aqueous [Co(C3H3O4)(H2O)5]²⁺, octahedral, singlet, ligand bound by 1 carboxyl O, protonated at carboxyl O; ligand, in any protonation state: malonate | B3LYP-D4/C-PCM with 12 explicit outer waters (remark: a structure keeps a stray imaginary mode) | mean bond length from Co to the ligand's carboxyl O: 1.906 Å | mean bond length from Co to water: 1.920 Å | number of hydrogen bonds donated to the outer waters: 9 | number of hydrogen bonds accepted from the outer waters: 2
reaction Mo(N(CH3)2)2* → Mo(CH3NCH2)(N(CH3)2)* + H* on Si-terminated Mo5Si3(110) | rev-vdW-DF2 | C-H distance in the transition state (breaking bond): 1.59 Å | magnitude of the transition state's imaginary frequency (rigid slab): 812 cm-1 | net Bader charge on the adsorbate in the transition state: -0.34 e | zero-point correction to the forward barrier: -0.14 eV
amorphous-phase InGaZnO4, Zn atom (bonded to 3 O and 1 H; to 4 O without the defect; 1.75 Å from the defect) at an O vacancy holding one H (charge -1; as H on metal; the missing O was bonded to 1 In, 2 Ga and 1 Zn; nearest metals Zn at 1.9 Å, Ga at 1.9 Å, In at 2.5 Å, Ga at 2.9 Å and Ga at 3.1 Å) | r²SCAN (remark: such values missed their lab check; a learned potential made the glass; it may ionize in a larger cell; metals trap two of the electrons, and in HSE06 such forms are almost never as stable as charge +1; includes a lasting rearrangement of the glass) | quadrupole coupling C_Q of ⁶⁷Zn: 23.3 MHz | field-gradient asymmetry η: 0.40
diamond cubic Si in Fd-3m, S on Si's site next to Te on Si's site, charge +1, spin 1/2, about Cs symmetry | DD-PBE0 on HSE06 geometries (remark: probably depends on the cell's size; sensitive to the k-mesh) | net spin on all the S atoms: 0.03 electrons | net spin on all the Si atoms: 0.96 electrons | net spin on all the Te atoms: 0.01 electrons
Si4O5N2-covered Si(001), N atom (bonded to 3 Si at 1.72 to 1.77 Å; 3.8 Å from the defect's centre; 1.7 Å into the amorphous Si4O5N2 from the interface) at a Si dangling bond (backed by three Si, a model of the Pb1 centre) with added O (charge +1; 0.5 Å into the Si from the interface) in a stack | r2SCAN ΔSCF on HSE06 geometries (remark: atoms' shifts narrowly missed their lab check; one small model of the interface) | core-level N 1s binding-energy shift (relative to the same atom without the defect): 0.77 eV
aqueous In(OH)2(H2O)-NHIn(OH)2(H2O) + OH⁻ reaction (In–N cleavage, InN cluster model), 3 further explicit waters, etchant at 1 mol/L, hydrolysis | PBE0-D3(BJ)/SMD//B3LYP-D4 (remark: this method missed its lab check; the change with temperature is unreliable; the metal has fewer neighbors than in many solids, so may react far more easily than its film; the metal may hold too few waters; ωB97M-V's barriers on metals are below measured ones; forms with a further bridge, which can be much lower, were left out) | log10 of the Eyring rate per bond in s⁻¹ (80 °C, 1 mol/L of etchant): 3.7
C in Fd-3m, Pd on C's site, charge -1, spin 3/2, about Td symmetry, nucleus: C with 3 C at 1.49 Å and 1 Pd at 1.87 Å, 1.87 Å from the atom with the most spin, mean of 4 alike | PBEsol on HSE06 geometries | isotropic ¹³C hyperfine coupling a: 6.36 MHz | axial ¹³C hyperfine coupling b (A∥ = a + 2b): 12.0 MHz | net spin on the atom (in its Voronoi cell): 0.306 electrons
F-43m phase of GaSb with Si-for-Ga substitution at 6.25% of the Ga positions (doping level 1.1×10²¹ cm⁻³), periodic array of neutral dopants, at the undoped r2SCAN+rVV10 lattice, no spin-orbit coupling | LAK on r2SCAN geometries (remark: not checked against measurements; the sampled k-points may miss some valleys) | Fermi level above the conduction band edge: 0.600 eV
β-Ga2O3, zinc-on-gallium substitution adjacent to lithium in an interstitial position (Zn_Ga–Li_i), charge +1, spin 1/2, on the Ga site with 4 O at a mean 1.84 Å, about C1 symmetry, nucleus: O with 2 Ga at 1.90 to 2.01 Å and 1 Zn at 1.92 Å, with the most spin | HSE | net p spin on the atom (in its PAW sphere): 0.523 electrons
a-SiO2 with 4.1 F atoms/nm², etch step (*O)3SiF + FNO(g) → (*O)2SiF2 + *ONO (FNO breaking the Si-O back bond), at the Si that starts bonded to F at 1.56, O at 1.61, O at 1.62 and O at 1.64 Å, whose 1.64 Å bond breaks, 1.45 nm² cell | r2SCAN+rVV10 (remark: one patch of a glass that a learned potential made; one site of one small amorphous model; the surface is metastable, as it has a lower form; charges from the smooth valence density) | Bader charge of the reacting O atom at the transition state: -1.34 e | Bader charge of the reacting Si atom at the transition state: 3.28 e | Bader charge of the reacting F atom at the transition state: -0.79 e | Bader charge of the reacting N atom at the transition state: 1.00 e
vitreous GeS2, one CO molecule, at one cell's bottleneck, centred 2.85 Å from the nearest atom of the undisturbed glass, closest contact C to S 3.21 Å, at the transition state | r2SCAN+rVV10 (remark: a learned potential made the glass; the barrier is only a lower bound for its path) | Bader charge of the molecule: -0.04 e | bond length in the molecule: 1.137 Å | largest displacement of an atom of the glass: 1.68 Å | strain energy of the glass: 0.94 eV
fourth transition state in the aqueous cleavage of the Si-N bond of Si(SiH3)2(NH2)-NHSiH3 (a cluster model of silicon-rich nitride) by HF2⁻, 3 further explicit waters, etchant at 1 mol/L, associative path; at this point: H transfer | ωB97M-V/SMD//B3LYP-D4 | Si-N Wiberg bond order (bond to the leaving group): 0.37 | intrinsic atomic orbital charge on the central Si: 1.20 e | intrinsic atomic orbital charge on the leaving N: -0.92 e
a shorted capacitor of polar (Pca21) HfO2 (001) between N-ended ZrN(111) electrodes, 8 cation planes thick, rock-salt ZrN strained to fit the film, abrupt single-domain model, polarization counted from cubic fluorite | r2SCAN+rVV10 (remark: not checked against measurements; the electrode is strained by up to 6.9%; an electrode reconstructed) | out-of-plane electric field in the film (negative if it opposes the polarization): 8.7 MV/cm
first intermediate in the aqueous cleavage of the Ge-Si bond of Ge(OH)2-Si on an edge of a ten-atom cage cut from silicon and capped with H, as on a (100) face, with Si elsewhere (a cluster model of SiGe) by F⁻, 3 further explicit waters, etchant at 1 mol/L, associative path; at this point: adduct | B3LYP-D4/C-PCM | Ge-Si distance (bond to the leaving group): 2.398 Å | Ge-F distance (new bond): 2.141 Å | angle between the new bond and the bond to the leaving group: 87 degrees
amorphous In-Ga-Zn oxide (In:Ga:Zn = 1:3:6), Zn atom (bonded to 4 O; 3.46 Å from the defect) at an O vacancy (charge 0; the missing O was bonded to 1 Ga and 3 Zn; nearest metals Zn at 1.5 Å, Ga at 1.6 Å, Zn at 2.0 Å, Zn at 2.7 Å and Zn at 3.5 Å) | LAK on r2SCAN geometries (remark: such values missed their lab check; a learned potential made the glass) | quadrupole coupling C_Q of ⁶⁷Zn: 14.1 MHz
Br adsorbed on clean Ru(10-10), coverage 17.4 nm⁻², 0.92 nm² cell | r2SCAN+rVV10 (remark: a lower structure may exist; a rebuilt layer, which a real surface needn't reach; from a provisional projection; its electronic state is in doubt; r2SCAN+rVV10's magnetism here may be an artefact) | mean Br-Ru ICOHP (added Br bonded to 1 Ru): -3.29 eV | mean Br-Ru bond order ICOBI (added Br bonded to 1 Ru): 0.76